DFT results

* ScRu3B2 in No. 191: r²SCAN ρ 8.156 g cm⁻³, average nearest-neighbor distance 2.291 Å, a-axis lattice constant 5.409 Å, lattice parameter c 2.972 Å, mean Sc-site bond distance (CN = 20) 3.085 Å
* Au2CaSnS3Te in No. 8: PET-MAD-S 1.6 (machine-learned potential) modulus of rigidity (Hill average) 11.05 GPa, VRH-averaged elastic modulus E 29.87 GPa, polycrystalline Poisson's ratio ν (Hill average) 0.352, longitudinal sound velocity v_l (polycrystalline) 2.838 km/s, transverse sound velocity v_t of the polycrystalline aggregate 1.356 km/s, Debye temperature (elastic) 151.7 K
* RhNiCu in No. 99: HSE (remark: doubtful) ΔE_f 0.01 eV atom⁻¹
* ScCu4Au in No. 216: SevenNet-0 (machine-learned potential) longitudinal sound velocity v_l (polycrystalline) 4.246 km/s, transverse sound velocity v_t of the polycrystalline aggregate 1.900 km/s, Debye temperature (elastic) 263.8 K
* CaAg3Si2 in No. 65: r²SCAN density of states N(E) averaged over approximately E_F ± 0.2 eV 0.294 states/eV per atom, ħω_p (directional average) 5.907 eV, directionally averaged resistivity–mean free path product 13.52 10⁻¹⁶ Ω m²
* F (fluorine) in No. 166, pressure: 3 GPa: BLYP+D3 (remark: without LO-TO splitting) highest Γ-point phonon frequency 907 cm-1
* MgHfN2 in No. 166: M06 calculated energy band gap 3.13 eV
* Hg2PtCu3 in No. 164: r²SCAN (remark: without LO-TO splitting) highest Γ-point phonon frequency 170 cm-1